DFT results

Compound & Space group & Functional & Remark & E_f [eV/atom] & lab value \\
\hline
lithium tantalum niobium oxide (Li2TaNbO6) & No. 148 & PW91 & doubtful: it includes the strain energy of another functional's geometry & -2.7 & - \\
Pt-Ag-Cu compound PtAgCu2 & No. 10 & DFT (PBE) & doubtful: it includes the strain energy of another functional's geometry & 0.0 & - \\
InGaAlSb3 & Pmm2 & PET-OMat-S (machine-learned potential) & - & -0.1 & - \\
AgAsSe2 & No. 123 & DFT-LDA & - & -0.1 & AgAsSe2 (phase not stated): formation enthalpy = -54.4 kJ/mol (298 K, EMF) \\
gallium aluminum phosphide (GaAlP2) & No. 26 & DFT-LDA & doubtful: it includes the strain energy of another functional's geometry & -0.5 & - \\
ruthenium silicide (Ru5Si3) & No. 193 & DFT (PBE) & - & -0.4 & - \\
cubic LaAlO3 & Pm-3m & DFT (PBE) & - & -3.3 & LaAlO3 (perovskite, R-3c): formation enthalpy = -1801.6 kJ/mol (298 K) \\
InAlO3 & R3m & AM05 & - & -2.2 & - \\